MgHg2Te3(010) surface (space group No. 36), MgHg2Te3 termination above MgHg2Te3 by r2SCAN+rVV10 => surface energy σ 0.28 J/m2
rock-salt MgS(210) surface, MgS termination above MgS, from the bulk band edges by HSE06 => ionization energy 6.07 eV
MnH2CPO6 (space group C2/m), neutral C vacancy, C-rich by r2SCAN+U => formation energy 3.01 eV
MoSe0.229S1.771 (space group No. 160), substitutionally disordered alloy by r2SCAN+rVV10 => formation energy per atom -0.96 eV per atom
Sr2Ti2O5 (space group Imma), (110) surface, ending in TiO over SrO, TiO2, SrO and TiO by r2SCAN => E_vac − E_F 2.78 eV
MgCu2-type SrAl2(100) surface, Sr termination above 2 Al and, on the other side, 2 Al termination above Sr by r2SCAN => average surface energy 0.92 J/m2, isotropic part of the mean tensile surface stress 0.4 N/m
orthorhombic perovskite SrZrO3 (space group No. 62), hole trapped by its own lattice distortion by r2SCAN => energy gain upon self-trapping 0.58 eV, energy level above the valence band maximum 1.62 eV, lattice distortion energy 1.04 eV, barrier height for site-to-site hopping 0.22 eV
monoclinic Ga2S3 (space group Cc), (010) surface, ending in Ga over GaS3, from the bulk band edges by r2SCAN => electron affinity (EA) 3.92 eV